Simulation summary

compound & space group & case & theory & remark & formation energy [eV] \\
\hline
In4PAs2Sb & P-42m & neutral As on the P site, relative to the pure elements, supercell of 32 atoms & DFT (PBEsol) & - & -0.05 \\
ordered CdSe0.25Te0.75 & P-4m2 & neutral vacancy on the Te sublattice (site 2 of 2), relative to the pure elements, supercell of 32 atoms & DFT (PBEsol) & - & 2.56 \\
Zr4NiSn & P4/mcc & neutral vacancy on the Sn sublattice, relative to the pure elements, supercell of 24 atoms & PET-OMat-S (machine-learned potential) & - & 1.88 \\
ZnMnSiO5 & P-1 & neutral Mn on the Zn site, relative to the pure elements, supercell of 32 atoms & hybrid DFT (HSE06) & not the ground state; doubtful: it includes the strain energy of another functional's geometry & -1.05 \\